Computed values

Formula	Space group	Functional	Remark	Largest atomic moment [μB]	Magnetisation [T]	Lead of parallel spins over the best other order [meV per magnetic atom]
Rb₂CrO₃ (rubidium chromium oxide)	C2/c	r²SCAN+U	the magnetic order is undecided	1.58	0.23	0.0